First-principles data

- Pd₃Pt₂Ni₃ (R3m, No. 160), at a pressure of 8 GPa: DFT-PBEsol calculated electronic band gap 0.0 eV
- Hf₂NbMo₃ (R3̄m, No. 166), +1% isotropic strain within the (0001) plane: r2SCAN+SOC electronic density of states near the Fermi level (within about 0.2 eV) 0.564 states/eV per atom